First-principles data

Cs3OsF7 (cesium osmium fluoride) (space group P4/mbm, no. 127); r²SCAN; field gradient Vzz (Os): 46.8 ×10²¹ V/m²; field gradient's asymmetry (Os): 0.11; quadrupole coupling size (Os): 974 MHz; highest NQR line (Os): 488 MHz
Sc2C (scandium carbide) (space group Cmcm, no. 63); r²SCAN; field gradient Vzz (C): 0.73 ×10²¹ V/m²; field gradient's asymmetry (C): 0.70
Y5Ni2Au2 (space group Cmce); r²SCAN; field gradient Vzz (Au): -26.8 ×10²¹ V/m²; field gradient's asymmetry (Au): 0.25; quadrupole coupling size (Au): 354 MHz; highest NQR line (Au): 179 MHz
intermetallic ErAuAl (space group Pnma, no. 62); r²SCAN; field gradient Vzz (Au): 12.0 ×10²¹ V/m²; field gradient's asymmetry (Au): 0.69; quadrupole coupling size (Au): 159 MHz; highest NQR line (Au): 85.3 MHz
intermetallic ScPtAu2 (space group I4/mmm, no. 139); r²SCAN; field gradient Vzz (Pt): -23.3 ×10²¹ V/m²; field gradient's asymmetry (Pt): 0.00
intermetallic Ti5RhPt2 (space group P-4m2, no. 115); r²SCAN; field gradient Vzz (Pt): 6.74 ×10²¹ V/m²; field gradient's asymmetry (Pt): 0.16
MgHgSnS4 (space group Imma); r²SCAN; field gradient Vzz (Hg): -20.2 ×10²¹ V/m²; field gradient's asymmetry (Hg): 0.46
Zr6IrGa2 (space group P-62m); r²SCAN; field gradient Vzz (Ir): 46.6 ×10²¹ V/m²; field gradient's asymmetry (Ir): 0.00; quadrupole coupling size (Ir): 919 MHz; highest NQR line (Ir): 459 MHz